ordered Ca0.2Sr0.8O [#12]; PBEsol (remark: doubtful); electron band mass: 0.51 mₑ
AgAsF4 [#31]; PBEsol; atomic volume: 12.8 Å³ per atom